DFT results

At the r2SCANh level, Ba2B10O17 [#2] shows a calculated lowest direct bandgap of 7.47 eV.